DFT results

Q: What does DD-RSH-CAM give for a Se monovacancy in As2SeS2 (space group P2_1/c) (remark: further charges may be stable)?
A: The E(2+/0) - E_VBM is 0.88 eV, the E_CBM - E(2+/0) is 1.07 eV, the E(0/1-) - E_VBM is 1.55 eV and the E_CBM - E(0/1-) is 0.40 eV.

Q: What does DD-RSH-CAM give for interstitial H in Ge2P2S6 (space group Pc)?
A: The E(1+/1-) - E_VBM is 1.72 eV and the E_CBM - E(1+/1-) is 1.48 eV.

Task: estimate the hybrid DFT (HSE06) result for Gd on Ba's site in Ba2MgGa2P4 (space group C2/m) (remark: 4f levels left out).
Answer: E(1+/0) - E_VBM 0.90 eV and E_CBM - E(1+/0) 0.01 eV

Task: estimate the hybrid DFT (HSE06) result for Mg vacancy in CuMgInTe3 (space group Cm).
Answer: E(1-/2-) - E_VBM 0.38 eV and E_CBM - E(1-/2-) 1.03 eV

Q: What does r2SCAN+rVV10 with HSE06 band edges give for Sn at the In position in Ba3InSe4Br (space group I4/mcm)?
A: The E(1+/0) - E_VBM is 2.18 eV, the E_CBM - E(1+/0) is 0.97 eV, the E(0/1-) - E_VBM is 2.25 eV and the E_CBM - E(0/1-) is 0.90 eV.

Q: What does hybrid DFT (HSE06) give for interstitial Sr in ordered Sr0.5Ca1.5Ge (space group Pmc2_1) (remark: further charges may be stable)?
A: The E(2+/1+) - E_VBM is 0.79 eV, the E_CBM - E(2+/1+) is 0.03 eV, the E(1+/0) - E_VBM is 0.82 eV and the E_CBM - E(1+/0) is 0.00 eV.

Task: estimate the DD-RSH-CAM result for a Se monovacancy in ordered Mg0.75Hg0.25Se (space group Pmn2_1) (site at 0 0.18 0.37, multiplicity 2, Wyckoff letter a) (remark: further charges may be stable).
Answer: E(2+/0) - E_VBM 1.97 eV and E_CBM - E(2+/0) 1.32 eV

Q: What does hybrid DFT (HSE06) give for a Se-on-As antisite defect in SbAsSe3 (space group Pnma) (remark: further charges may be stable)?
A: The E(1+/1-) - E_VBM is 0.53 eV and the E_CBM - E(1+/1-) is 0.40 eV.